Computed values

DFT (PBE) run on NbW₂Al₈ in C2/m, #12 finished: density = 6.59 g/cm³, energy above competing phases = 28 meV/atom, cohesive energy = 4.88 eV/atom, states at Fermi level = 0.55 per eV per atom
DFT (PBEsol) run on HfCu2Si2 in I4/mmm finished: density = 8.67 g/cm³, states at Fermi level = 0.24 per eV per atom
DFT (r2SCAN) run on NaBaOs₄P₄ in Cmmm, #65 finished: density = 8.91 g/cm³, energy above competing phases = 36 meV/atom, cohesive energy = 5.51 eV/atom, states at Fermi level = 0.39 per eV per atom
DFT (r2SCAN) run on Cu₂ZnTiTe₄ in Pmn2₁, #31 finished: density = 5.65 g/cm³, energy above competing phases = 123 meV/atom, cohesive energy = 3.27 eV/atom
DFT (r2SCAN) run on LiReO4 in Fd-3m finished: density = 5.24 g/cm³, cohesive energy = 5.36 eV/atom [experimental value: LiReO4 (P-1): density 4.81 g/cm³]
DFT (r2SCAN) run on Y3RuAs2 in P-3m1 finished: density = 5.92 g/cm³, energy above competing phases = 303 meV/atom, cohesive energy = 5.08 eV/atom, states at Fermi level = 0.28 per eV per atom
r2SCAN+rVV10 run on RhSbS in P2₁3, #198 finished: density = 7.71 g/cm³, energy above competing phases = -135 meV/atom, cohesive energy = 4.59 eV/atom [experimental value: density 7.79 g/cm³ (pyrite type, 298 K, ordered, X-ray density)]
r2SCAN+rVV10 run on Y2C2HBr in Cm finished: density = 4.59 g/cm³, energy above competing phases = 74 meV/atom, cohesive energy = 5.55 eV/atom, states at Fermi level = 0.32 per eV per atom
DFT (r2SCAN) run on Sc₆Rh₃₀Ge₁₉ in P-6, #174 finished: density = 9.35 g/cm³, energy above competing phases = 13 meV/atom, cohesive energy = 5.47 eV/atom, states at Fermi level = 0.36 per eV per atom
DFT (r2SCAN) run on Ba₂Zn₂As₂O in P-4m2, #115 finished: density = 5.74 g/cm³, energy above competing phases = 51 meV/atom, cohesive energy = 3.58 eV/atom
DFT (r2SCAN) run on ScMg₂Al in P4/mmm, #123 finished: density = 2.44 g/cm³, energy above competing phases = 39 meV/atom, cohesive energy = 2.96 eV/atom, states at Fermi level = 0.53 per eV per atom
r2SCAN+rVV10 run on K2PdBi in Cmcm finished: density = 5.05 g/cm³, energy above competing phases = 104 meV/atom, cohesive energy = 2.53 eV/atom, states at Fermi level = 0.65 per eV per atom
DFT (r2SCAN) run on Li₃Ni₂ in I4₁/amd, #141 finished: density = 3.34 g/cm³, cohesive energy = 2.48 eV/atom, states at Fermi level = 0.475 per eV per atom
DFT (r2SCAN) run on Na₃V₅O₁₄ in P31m, #157 finished: density = 2.96 g/cm³, energy above competing phases = 51 meV/atom, cohesive energy = 5.47 eV/atom
optB86b-vdW run on rhombohedral Bi₂Te₃ in R-3m, #166 finished: density = 7.59 g/cm³, energy above competing phases = -47 meV/atom [experimental value: density 7.65 g/cm³ (tellurobismuthite)]
DFT (r2SCAN) run on ZnMoO4·H2O in P-1 finished: density = 3.85 g/cm³, energy above competing phases = 5 meV/atom, cohesive energy = 4.55 eV/atom
DFT (r2SCAN) run on perovskite NaUO₃ finished: density = 7.29 g/cm³, energy above competing phases = -57 meV/atom, cohesive energy = 6.15 eV/atom [experimental value: density 7.2 g/cm³ (orthorhombic CaTiO3 type, X-ray density, X-ray powder diffraction)]
DFT (r2SCAN) run on LiMnCuGe2 in P4/nmm finished: density = 5.36 g/cm³, energy above competing phases = 101 meV/atom, cohesive energy = 3.40 eV/atom, states at Fermi level = 0.31 per eV per atom
DFT (r2SCAN) run on rhabdophane-type YPO₄ finished: density = 3.58 g/cm³, energy above competing phases = 50 meV/atom, cohesive energy = 6.40 eV/atom [experimental value: YPO4 (xenotime (zircon type), I41/amd): density 4.307 g/cm³ (299 K, X-ray diffraction)]
DFT (r2SCAN) run on LaMgCuP2 in P3m1 finished: density = 4.65 g/cm³, energy above competing phases = -16 meV/atom, cohesive energy = 4.32 eV/atom
DFT (r2SCAN) run on TlAl₃(BO₃)₄ in R32, #155 finished: density = 4.83 g/cm³, energy above competing phases = -9 meV/atom, cohesive energy = 6.22 eV/atom
DFT (PBEsol) run on ZnAl in P6₃/mmc, #194 finished: density = 5.03 g/cm³, states at Fermi level = 0.34 per eV per atom
DFT (r2SCAN) run on TiOF₂ in P3₁21, #152 finished: density = 3.06 g/cm³, energy above competing phases = -46 meV/atom, cohesive energy = 5.89 eV/atom [experimental value: TiOF2 (cubic, Pm-3m): density 3.09 g/cm³ (X-ray diffraction)]
DFT (PBE) run on NaVWO₆ in R3, #146 finished: density = 5.24 g/cm³, energy above competing phases = 84 meV/atom, cohesive energy = 5.91 eV/atom